Calculated properties

formula	system	method	remark	FS segregation energy with the solute staying at the site exposed by cleavage, substitutional site in bulk Ru as zero (negative = bound) [eV]
S at the (10-12)[1-210] symmetric tilt grain boundary in hcp Ru	one solute atom per 0.69 nm²	r2SCAN meta-GGA	not checked against measurements	-2.82